First-principles data

adsorbed CH₃C(CH)C(CH)CH₃ on Ru(10-11) by optB88-vdW//rev-vdW-DF2 (remark: the same calculation in rev-vdW-DF2 missed its lab check) -> formation energy w.r.t. CH₄(g) + H₂(g) 3.61 eV
dissociation of adsorbed SiH₂OC(CH₃)(CHC(CH₃)(O)) into acac* and SiH₂* on Mo(110), acac: acetylacetonate by harmonic transition-state theory on rev-vdW-DF2 (remark: this method missed its lab check on barriers) -> log10 kf(200 °C) in s⁻¹ 12.6, log10 kf(300 °C) in s⁻¹ 12.7, log10 kf(400 °C) in s⁻¹ 12.8, 300 °C reverse rate constant per site at unit coverages, log10(k/s⁻¹) 6.2
amorphous InGaZnO₄ quenched at 270 K/ps, O atom (neighbours Zn at 1.98 Å (which has 4 O), Zn at 2.11 Å (3 O), In at 2.13 Å (6 O), In at 2.16 Å (5 O); 2.82 Å from the defect) at an O vacancy (charge 0; the missing O was bonded to 2 In and 1 Zn; nearest metals Zn at 1.7 Å, In at 1.8 Å, In at 2.3 Å, Ga at 3.2 Å and Ga at 3.2 Å) by r²SCAN (remark: such values missed their lab check; a learned potential made the glass) -> ¹⁷O C_Q 3.11 MHz, EFG tensor asymmetry 0.71
amorphous Al₃O₃N network, reaction Al-O + H2O → Al-OH + H-O of one molecule with one Al-O bond, one typical site, r(Al–O) = 1.72 Å, CN of attacked Al = 3 O + 1 N, CN of leaving O = 3 Al, θ(Al–O–Al) = 109°, 144° from the reacting bond by r²SCAN+rVV10 (remark: a learned potential made the glass; other bonds change too; includes a lasting rearrangement of the glass) -> zero-point energy correction to the pre-reaction complex energy (relative to the free gas and the empty glass) 0.14 eV
4H-SiC (P6₃mc), vacancy-H pair (V_Si–Hᵢ), 4H polytype, charge 0, spin 3/2, on the hexagonal site of Si, about C3v symmetry, nucleus: C with 3 Si at 1.84 to 1.85 Å, with the most spin, mean of 3 alike by DD-PBE0 on HSE06 geometries (remark: a state with opposed spins is lower; not HSE06's ground state) -> carbon-13 contact hyperfine coupling 30.3 MHz, ¹³C anisotropic hyperfine parameter b (A∥ = a + 2b) 21.0 MHz, atomic spin population (Voronoi partitioning) 0.717 electrons
α-quartz SiO2(0001) with 9.7 geminal silanols per nm², ordered monolayer of the silanetriol C6H7F9O3Si (O-H* + R-Si(OH)3 → O-Si(OH)2R* + H2O, R = 1H,1H,2H,2H-perfluorohexyl), 2.44 molecules per nm², 1 per cell by rev-vdW-DF2 (remark: the silanes aren't cross-linked) -> number of gauche dihedrals in the tail chains 0 per cell, average number of molecule–surface bonds 1 per molecule, Si(molecule)–O(surface) bond length 1.70 Å
180° ferroelectric domain wall lying in the (10-10) plane of wurtzite GaN, IDB*, zigzag orientation, biaxial strain ε = -2% in the plane normal to [0001] by r²SCAN+rVV10 (remark: this method missed its lab check) -> excess thickness due to the domain wall 4 pm
an isolated pair of neutral Si and La atoms, lowest electronic state found, relative to the separate atoms by scalar-relativistic Hartree-Fock (remark: not checked against measurements) -> E_int at R = 1.2 Å 75.27 eV, E_int at R = 1.3 Å 51.37 eV, E_int at R = 1.4 Å 34.47 eV, E_int at R = 1.5 Å 22.87 eV, E_int at R = 1.6 Å 15.07 eV, E_int at R = 1.8 Å 6.260 eV
Si(100)-(2×1) with one OH and one H per dimer, all OH on the same side of the dimer row, reaction O-H* + SiH2(NEt2)2 → O-SiH2(NEt2)* + HNEt2 (first ligand exchange), cell cross-section 1.18 nm² parallel to the surface by RPBE//r²SCAN+rVV10 (remark: r2SCAN+rVV10 missed its lab check on barriers; crowded by its periodic images) -> activation energy from the adsorbed state 0.68 eV, ΔETS with reactants at infinite separation as reference 0.94 eV, backward barrier from the adsorbed products 1.09 eV
amorphous Al₂O₃ with 7.2 OH/nm², reaction Hf(NEtMe)4 → Hf(NEtMe)3* + NEtMe* (Hf(NEtMe)4 = tetrakis(ethylmethylamido)hafnium), cell footprint 2.22 nm² by r²SCAN+rVV10 (remark: one patch of a glass that a learned potential made; the slab has a lower form) -> Hf–O separation at the saddle point for the bond that forms 2.17 Å, N–Al separation at the saddle point for the bond that forms 1.83 Å, dTS(Hf–N) of the bond cleaved in the reaction 3.16 Å, lower bound on the saddle-point imaginary frequency 70 cm-1
step in which adsorbed IrF₂ and adsorbed H react to give adsorbed IrF and adsorbed HF on Ir(211) by harmonic transition-state theory on rev-vdW-DF2 (remark: this method missed its lab check on barriers) -> log10 of the forward rate constant in s⁻¹ at 200 °C, per site at unit coverages 6.5, log10 of the forward rate constant in s⁻¹ at 300 °C, per site at unit coverages 7.7, log10 of the forward rate constant in s⁻¹ at 400 °C, per site at unit coverages 8.5, 300 °C reverse rate constant per site at unit coverages, log10(k/s⁻¹) 7.0
clean TiN(100) surface, reaction Mo(PhEt)2 → C16H19Mo* + H* (by C-H scission, on the surface's metal atoms; Mo(PhEt)2 = bis(ethylbenzene)molybdenum) at a full inhibitor layer of pyridine (bound by pyridine → C5H4N* + ½ H2; 4.5 per nm²), at a gas pressure of 10 Pa, in a 1.78 nm² simulation cell by transition-state theory on r²SCAN+rVV10 (remark: not checked against measurements; a structure isn't fully relaxed; its electronic state is in doubt; other bonds change too; the inhibitors move aside, over an unknown barrier; with estimated vibrations) -> log10 of the reaction probability per surface collision at 250 °C -24.0